Simulation summary

[B2GP-PLYP-D3(BJ)//ωB97X-D3(BJ)] gas-phase dissociative electron attachment e⁻ + Ta(NMe2)4 → Ta(NMe2)3 + NMe2⁻ (remark: not checked against measurements): thermochemical threshold energy at 0 K = 3.16 eV
[ωB97M-V/SMD//B3LYP-D4] first intermediate in the wet etching of silicon nitride by OH⁻(aq), modeled as Si-N bond breaking in the Si(NH2)(OH)2-N(SiH3)2 cluster, 3 further explicit waters, etchant at 1 mol/L, associative path; at this point: adduct: Si-N Wiberg bond order (bond to the leaving group) = 0.66, intrinsic atomic orbital charge on the central Si = 1.78 e, intrinsic atomic orbital charge on the leaving N = -1.32 e
[r2SCAN+rVV10] unsupported 6-cation-layer ZrO2 (001) slab cleaved from the monoclinic P21/c phase, 27 Å² surface cell, 2 NH3 added to each of the top and bottom faces (remark: not checked against measurements; sensitive to the arrangement of H): magnitude of the difference between its faces' vacuum levels = 0.00 eV, change in ionisation energy from the bare film (from the bulk band edge, mean of both faces) = -2.96 eV
[transition-state theory on r2SCAN+rVV10] glassy HfSiO4, reaction Hf-O + H2 → Hf-H + H-O of one molecule with one Hf-O bond, attack at the Hf of one HfO6 unit, 2.06 Å bond taken as typical, leaving O shared by 3 Hf at 111° and 115° to this bond (remark: not checked against measurements; a learned potential made the glass; other bonds change too; the search is unsure in glasses with a metal; the attacked bond doesn't fully break; no tunnelling or back reaction): log10 of the rate constant in s⁻¹ (once the molecule is beside the bond, 400 °C) = 0.0, log10 of the rate per bond in s⁻¹ (in equilibrium with the gas at 1 bar, 400 °C) = -6.2, log10 of the rate constant in s⁻¹ (once the molecule is beside the bond, 900 °C) = 5.1, log10 of the rate per bond in s⁻¹ (in equilibrium with the gas at 1 bar, 900 °C) = -0.7
[harmonic transition-state theory on optB88-vdW//rev-vdW-DF2] the reaction Mo(NH3)Br2* → Mo(HBr)(NH2)Br* on Mo/N-terminated β-Mo2N(001) (remark: the same calculation in rev-vdW-DF2 missed its lab check on barriers): log10 of the forward rate constant in s⁻¹ (200 °C) = -5.2, log10 of the forward rate constant in s⁻¹ (300 °C) = -2.0, log10 of the forward rate constant in s⁻¹ (400 °C) = 0.2, log10 of the backward rate constant in s⁻¹ (300 °C) = 9.0
[HSE06] monolayer puckered SnS (free-standing) containing O_S: most stable charge with Fermi level in mid gap = 0.00 e, only stable charge = 0.00 e
[rev-vdW-DF2 with spin-orbit coupling] a 7-layer stack of MoSe2 in AbA BcB CaC AbA BcB CaC AbA stacking, sites lettered from the bottom, anions in capitals (remark: not checked against measurements): share of the conduction band minimum on layer 4 from the bottom = 9 %, share of the conduction band minimum on layer 5 from the bottom = 2 %, share of the conduction band minimum on layer 6 from the bottom = 0.00 %, share of the conduction band minimum on layer 7 from the bottom = 0.00 %
[r2SCAN-D4//ωB97X-D3(BJ)] gas-phase ion-pair formation e⁻ + Fe(CO)4(SMe2) → Fe(CO)3(SMe2)⁻ + CO⁺ + e⁻ (remark: not checked against measurements; the double hybrid and the other functionals disagree): thermochemical threshold energy at 0 K = 13.88 eV
[rev-vdW-DF2] CH3CNC* + O* → CH2CNC* + OH* step on the (0001) surface of Ru (remark: this method missed its lab check): activation barrier from the separately adsorbed reactants = 1.38 eV
[scalar-relativistic CCSD(T)] an isolated pair of neutral As and Ta atoms, lowest electronic state found, relative to the separate atoms (remark: not checked against measurements; lacks spin-orbit coupling, which matters here): interaction energy (1 Å apart) = 185.3 eV, interaction energy (1.1 Å apart) = 117.6 eV, interaction energy (1.2 Å apart) = 74.88 eV, interaction energy (1.3 Å apart) = 48.08 eV, interaction energy (1.4 Å apart) = 30.61 eV, interaction energy (1.5 Å apart) = 18.89 eV
[rev-vdW-DF2] adlayer of OH on the Si termination of Mo5Si3(110), in-plane cell area 1.01 nm² (remark: not checked against measurements; at best metastable in rev-vdW-DF2): mean formation energy per adsorbate (15.9 per nm², against H2O(g) and H2(g)) = -0.71 eV
[r2SCAN-D4//ωB97X-D3(BJ)] reaction RhCl(CO)3(g) + e⁻ → Rh(CO)3⁺(g) + Cl⁻(g) + e⁻ (remark: not checked against measurements): thermochemical threshold energy at 0 K = 7.80 eV
[HSE06] near-interface oxygen vacancy in a-SiO2/a-InGaZnO4, structural model 2, a-InGaZnO4 side, 5.2 Å from interface 1, local coordination 1 Ga + 1 In + 2 Zn (remark: one site in one model; one charge is only metastable; the glass itself may hold the carrier; a nearby site is lower; a lower state of another sort isn't counted; not converged with the cell's size; a lower structure may be missing; this method missed its lab check; includes rebonding): vertical level above valence band of amorphous InGaZnO4 (charge +1 to +2) = 0.66 eV, relaxation energy after the vertical transition (charge +1 to +2) = 2.43 eV, mass-weighted displacement ΔQ between the charge states (+2/+1) = 18.7 amu^½ Å
[ωB97M-V//ωB97X-D3(BJ)] gas-phase dissociative ionization e⁻ + Zr(OMe)4(CO) → Zr(OMe)4 + CO⁺ + 2 e⁻ (remark: not checked against measurements): thermochemical threshold energy at 0 K = 14.30 eV
[DD-RSH-CAM] Ta3N5 (tantalum nitride) in Cmcm, No. 63, B on the N site (B_N), Wyckoff 4c, CN = 4 (Ta), d_avg = 2.14 Å (remark: an unsure finite-size correction): zero phonon line (hole capture at charge +5) = 1.35 eV, relaxation energy (hole capture at charge +5) = 0.71 eV, mean phonon energy (hole capture at charge +5) = 54 meV, lower bound on the Huang Rhys factor (hole capture at charge +5) = 13.2, classical barrier to nonradiative capture (hole capture at charge +5) = 0.14 eV, emission peak if radiative (hole capture at charge +5) = 0.64 eV
[ωB97M-V/C-PCM//B3LYP-D4] the aqueous cleavage of the Si-N bond of Si(OPO(OH)2)(OH)2-NHSiH3 (a cluster model of nitride in phosphoric acid) by HF, 3 further explicit waters, etchant at 1 mol/L, associative path (remark: this method missed its lab check): Gibbs energy of the reactant complex relative to the separated reactants (25 °C) = -1.8 kJ/mol, Gibbs energy of the first transition state relative to the separated reactants (Si-F forms, 25 °C) = 13.3 kJ/mol, Gibbs energy of the intermediate relative to the separated reactants (adduct, 25 °C) = -34.7 kJ/mol, Gibbs energy of the second transition state relative to the separated reactants (Si-N breaks, 25 °C) = -19.5 kJ/mol, Gibbs energy of the product complex relative to the separated reactants (25 °C) = -66.8 kJ/mol
[transition-state theory on rev-vdW-DF2//r2SCAN+rVV10 (no better than guessing on published processes)] W(110) (clean) vs. a-SiO2 (4.1 OH nm⁻²), initial uptake of (diisopropylamino)silane after the inhibitor aniline (100 Pa; a full layer wherever it stays), precursor pressure of 10 Pa (remark: this method missed its lab check on sticking probabilities; first steps on ideal surfaces, not a film's selectivity; one patch of a glass that a learned potential made; the reference surface relaxed to a lower form; the slab has a lower form; this approach missed its lab check on selectivity; uptake on W(110) may be too high): log10 of the uptake rate on W(110) over that on SiO2 (150 °C) = 0.1, log10 of the uptake rate on W(110) over that on SiO2 (250 °C) = 1.0, log10 of the uptake rate on W(110) over that on SiO2 (350 °C) = 1.9
[r2SCAN+rVV10] an adatom of H on the Se face on free-standing monolayer MoSSe (Janus 2H): most stable charge with Fermi level in mid gap = 0.00 e
[LAK on r2SCAN geometries] amorphous InGaZnO4 cooled from the melt at 270 K/ps, In atom (bonded to 5 O; 3.97 Å from the defect) at an O vacancy (charge 0; the missing O was bonded to 1 In, 1 Ga and 2 Zn; nearest metals Ga at 1.7 Å, In at 1.8 Å, Zn at 2.5 Å, Zn at 2.6 Å and Ga at 3.4 Å) (remark: such values missed their lab check, which had only other elements; a learned potential made the glass): quadrupole coupling C_Q of ¹¹⁵In = 189 MHz
[harmonic transition-state theory on rev-vdW-DF2] Mo((CH3)3CN)Cl2* → MoCl2* + (CH3)3CN* on Mo(110) (remark: this method missed its lab check on barriers; a bond is so stretched that an adsorbate may be little more than its pieces): log10 of the forward rate constant in s⁻¹ (200 °C) = 6.8, log10 of the forward rate constant in s⁻¹ (300 °C) = 7.8, log10 of the forward rate constant in s⁻¹ (400 °C) = 8.5
[ωB97M-V/C-PCM//B3LYP-D4] attack of aqueous HF2⁻, accompanied by NH4⁺, that breaks the Ge–Ge bond of the Ge cluster model GeH2(GeH3)-GeH3, 3 extra explicit H2O, [preassociated etchant] = 1 M, direct route, no adduct (remark: this method missed its lab check; no saddle was found, so a constrained structure stands in for it; in ωB97M-V/SMD it lies below a neighboring minimum, so is no barrier from that side): Gibbs energy of the first transition state relative to the separated reactants (Ge-F forms, Ge-Ge breaks and H transfer, 25 °C) = 159.6 kJ/mol, Gibbs energy of the second transition state relative to the separated reactants (Ge-F forms, 25 °C) = 161.4 kJ/mol
[CCSD(T)//PBE0-D3(BJ)] gas-phase reaction B(OSiMe3)3 → B(OSiMe3)2 + OSiMe3 (remark: not checked against measurements): bond dissociation enthalpy at 298 K = 633.1 kJ/mol
[r2SCAN] Mo substituting for Si at the coincidence interface of tetragonal MoSi2(110) with Si-terminated 3C-SiC(111), substituting on the most compressed Si site, one antisite atom per 0.71 nm², matched at 4:9 surface cells, rotated by 0.1°, SiC strained by -2% and -2.3% (remark: not checked against measurements; an idealized interface, with no sites tried inside the SiC): segregation energy from a substitutional site in bulk MoSi2 (negative if bound) = -0.76 eV
[DD-PBE0] O-site F dopant in amorphous InGaZnO (In/Ga/Zn = 5/1/6), O site originally coordinated by two Zn at 2.02 and 2.03 Å and two In at 2.17 and 2.19 Å (remark: a learned potential made the glass; not checked against measurements; one site in one model): reaction energy of filling the O vacancy (negative if favourable) (from ½F2, charge 0 when empty and +1 when filled, Fermi level at the conduction band minimum) = -4.39 eV, reaction energy of filling the O vacancy (negative if favourable) (from ½F2, charge +2 when empty and +1 when filled, Fermi level at the conduction band minimum) = -4.43 eV